Simulation summary

crystal; symmetry; system; functional; remark; result; observed
cubic Cu₄Zn₃Sn; Im3̄m, no. 229; -; r2SCAN; -; mean atomic volume 14 Å3/atom; -
monoclinic PbSn₂GeTe₄; Pm, no. 6; (111) slab; r²SCAN+rVV10; perhaps lowered by a distortion; γ_surf 0.4 J/m2; -
ε-Cu₃Sn; Pmmn, no. 59; (211) slab; r2SCAN; -; workfunction 4.6 eV; -
Mg2AsI6Br; P-1; -; HSE06; -; "theoretical minimum direct energy gap 3.30 eV; bandgap calculated with spin–orbit coupling (SOC) 3.03 eV; density 3.62 g cm⁻³; energy relative to the most stable decomposition products 7 meV per atom"; -
monoclinic TiV₆O₁₇; C2/m, no. 12; (001) slab; r²SCAN+D4; -; γ_surf 0.1 J/m2; -
triclinic vanadium monoxide; P1̄, no. 2; -; SCAN; -; formation enthalpy -2.1 eV atom⁻¹; VO (face-centred cubic, Fm-3m): formation enthalpy -431.8 kJ/mol, or -2.238 eV/atom (298 K)
Y4N3; R-3m; -; r2SCAN; -; phonon-limited electrical resistivity at room temperature in the lowest-resistivity direction 21.65 micro-ohm cm; -
rhombohedral MgMoF₆; R3̄, no. 148; -; r²SCAN+U+rVV10; -; mean atomic volume 13 Å3/atom; -